DFT results

## surface reaction CH$_3$C(ads) + O(ads) → CH$_2$C(ads) + OH(ads) on Ru(0001)
rev-vdW-DF2 results
C-H separation at the saddle point for the dissociating bond: 1.43 Å
hydrogen-oxygen distance in the activated complex (bond being formed): 1.36 Å
ν‡ (magnitude of the imaginary frequency, fixed slab): 1536 cm⁻¹
net charge on the adsorbate at the saddle point (Bader partitioning): -1.16 e
zero-point energy contribution to the forward activation barrier: -0.15 eV